Within DFT-r2SCAN, Ba2IrNbO6 (Fm-3m) (remark: without LO-TO splitting) is found to have a highest phonon wavenumber at q = 0 (without LO–TO splitting) of 772 cm-1.